DFT results

When the Sbᵢ defect in monoclinic InO₄Sb (P2₁/c, no. 14) is calculated with HSE06 (remark: further charges may be stable), the ε(+1/0) − E_v is 2.71 eV and the E_c − ε(+1/0) is 0.02 eV.
We ran r²SCAN+rVV10 with HSE06 band edges on the Bi(Se) defect in alpha-Bi₂Se₃ (6c site at fractional coordinates (0, 0, 0.21), growth optimized for forming this defect) and found that its defect formation energy of the -1 charge state for E_F at the valence band edge is 1.09 eV.
When the hexagonal nickel palladium arsenide NiPdAs (101̄0) surface (P6̄2m, no. 189) (Pd termination above As) is calculated with r2SCAN, the work function is 4.77 eV.
We ran PBE0 on Al(Zr)–N(O) in monoclinic O₂Zr (remark: Al_Zr–N_O(+4) has rearranged away from the named sites) and found that its binding energy ((Al(Zr)–N(O))⁺⁴ from Al(Zr)⁰ + N(O)⁺⁴, positive = bound) is 3.08 eV.
When monoclinic Cl₂O₂Pb₂Zn (C2/m, no. 12) is calculated with r²SCAN+rVV10, the theoretical E_g (1L) is 3.76 eV, the theoretical minimum direct band gap of the monolayer is 3.85 eV and the theoretical energy gap of an isolated layer including spin–orbit effects is 3.50 eV.
We ran r2SCAN on the monoclinic AgO₃P (102̄) surface (P2₁/c, no. 14) (O termination above O and AgO, from the bulk band edges) and found that its CBM depth below vacuum is 4.42 eV.
When the Ba(Cs) defect in monoclinic cesium potassium zirconium sulfide CsKZrS₃ (C2/c, no. 15) is calculated with DD-RSH-CAM (remark: further charges may be stable), the ε(+1/0) − E_v is 3.24 eV and the E_c − ε(+1/0) is 0.77 eV.
When the Al(Zn) defect in trigonal SSeZn₂ (P3m1, no. 156) (1b site at fractional coordinates 1/3, 2/3, 0.48, optimal growth conditions for forming this defect) is calculated with r²SCAN with HSE06 band edges, the defect formation energy of the +1 charge state for E_F at the valence band edge is -1.47 eV and the defect formation energy of the 0 charge state for E_F at the valence band edge is 1.16 eV.
When the Si(Ga) defect in monoclinic calcium gallium nitride Ca₃Ga₂N₄ (C2/c, no. 15) (growth conditions giving the lowest defect formation energy) is calculated with r²SCAN with HSE06 band edges, the formation energy with the Fermi level at midgap is 0.50 eV.
When Cu on Ga's site next to O on As's site in zinc-blende GaAs (F-43m) is calculated with HSE06, the binding energy ((Cu(Ga)–O(As))⁰ from Cu(Ga)⁻¹ + O(As)⁺¹, positive = bound) is 0.98 eV and the binding energy ((Cu(Ga)–O(As))⁻¹ from Cu(Ga)⁻² + O(As)⁺¹, positive = bound) is 1.27 eV.
We ran r²SCAN+rVV10 with HSE06 band edges on N on Se's site in trigonal Se (P3121) and found that its zero-phonon line (ZPL) for electron capture at q = 0 is 0.97 eV, its structural relaxation energy after a defect of charge 0 captures an electron is 0.34 eV, its average phonon energy for electron capture in charge state 0 is 36 meV, its classical NMP barrier (e⁻ capture, initial charge state 0) is 0.29 eV, its emission peak energy for radiative electron capture in charge state 0 is 0.63 eV and its luminescence band width at 300 K for capture of an electron by the defect with charge 0 is 0.34 eV.
We ran r²SCAN+rVV10 with HSE06 band edges on the Dy(Hg) defect in rhombohedral As₄HgIn₄Se (R3m, no. 160) (growth conditions giving the lowest defect formation energy) and found that its defect formation energy of the +1 charge state for E_F at the valence band edge is 0.78 eV and its defect formation energy of the 0 charge state for E_F at the valence band edge is 1.08 eV.
We ran r²SCAN+rVV10 with HSE06 band edges on the V(Na) defect in monoclinic sodium neodymium scandium telluride Na₃NdSc₂Te₆ (C2/m, no. 12) (2a site (0, 0, 0), most favorable growth conditions for the defect) and found that its defect formation energy of the 0 charge state for E_F at the valence band edge is 0.97 eV and its defect formation energy of the -1 charge state for E_F at the valence band edge is 0.99 eV.
When the (100) surface of SrMn2(PO4)2 (P-1) (ending in Sr over Mn, from the bulk band edges) is calculated with r²SCAN+U, the E_vac − E_VBM is 5.43 eV.
We ran r²SCAN with HSE06 band edges on the Ni(Sb) defect in orthorhombic AgNiS₃Sb (P2₁2₁2₁, no. 19) and found that its ε(0/−1) − E_v is 0.95 eV and its E_c − ε(0/−1) is 0.77 eV.
When the orthorhombic Ti-Rh-Pt compound Ti₃Rh₂Pt (131) surface (Cmmm, no. 65) (Ti₃Rh₂Pt termination above Ti₃Rh₂Pt) is calculated with r2SCAN, the out-of-plane displacement of outer titanium atoms (positive away from the slab centre) is 0.04 Å, the out-of-plane displacement of outer rhodium atoms (positive away from the slab centre) is -0.22 Å and the out-of-plane displacement of outer platinum atoms (positive away from the slab centre) is -0.15 Å.
When a random substitutional alloy of CuAl₀.₁₂₅In₀.₈₇₅S₂ (I4̄2d, no. 122) is calculated with r2SCAN, the mean Al–S NN distance is 2.29 Å and the mean In–S NN distance is 2.49 Å.
We ran r2SCAN on an isolated Sn solute atom in cubic Ta-W compound TaW₇ (Im3̄m, no. 229) (remark: it replaces W) and found that its ΔH_sol at saturation is 1.82 eV and its ΔV on adding the solute is 3.8 Å³ per solute atom.
When the Ge(P) defect in chalcopyrite BeGeP₂ is calculated with r²SCAN with HSE06 band edges, the ε(+1/0) − E_v is 0.07 eV, the E_c − ε(+1/0) is 1.55 eV, the ε(0/−1) − E_v is 0.65 eV and the E_c − ε(0/−1) is 0.96 eV.
When the monoclinic AsCrS₄ (100) surface (C2/m, no. 12) (2 S termination above CrAs) is calculated with r²SCAN+rVV10, the cleavage energy E_cl is 20.1 meV/Å^2 and the half the trace of the surface stress tensor (tensile positive) is 0.1 N/m.
When the (3-2-12) surface of CaBi3O6 (R-3) (ending in half a plane of O over 2 O (out of 3 O), O (out of 3 O), half a plane of O and O) is calculated with r2SCAN, the surface energy γ is 0.58 J/m².
We ran r2SCAN on a random substitutional alloy of BiV₀.₇₅As₀.₂₅O₄ (I4₁/a, no. 88) and found that its enthalpy of formation is -1.95 eV atom⁻¹.
We ran r2SCAN on orthorhombic sodium magnesium nickel hydride Na₂Mg₂NiH₆ (Pnma, no. 62) and found that its NN Ni–H separation is 1.56 Å, its NN Mg–H separation is 1.98 Å and its NN Na–H separation is 2.28 Å.
We ran HSE06 on O(N)–V(N) in β-N₄Si₃ (remark: O_N–v_N(+4) may not be converged; at or just beyond a band edge in HSE06) and found that its ε(+4/+2) − E_v is -0.08 eV and its E_c − ε(+4/+2) is 5.85 eV.